Computed values

1. tungsten disilicide [I4/mmm], C11b structure, (110)[1-11] shear, all other stress components relaxed: r²SCAN strain perpendicular to the slip plane at a shear strain of 21% 3.1 %, strain perpendicular to the slip plane at a shear strain of 24.5% 4.0 %, strain perpendicular to the slip plane at a shear strain of 28% 4.9 %
2. AlN [P63mc], wurtzite structure, under a constant hydrostatic pressure of 8 GPa, in shear on (0001) along [1-100], other stresses relaxed, stress and strain counted from the hydrostatic state: r²SCAN strain perpendicular to the slip plane at a shear strain of 21% 1.7 %, strain perpendicular to the slip plane at a shear strain of 24.5% 2.0 %, strain perpendicular to the slip plane at a shear strain of 28% 2.2 %, strain perpendicular to the slip plane at a shear strain of 31.5% 2.3 %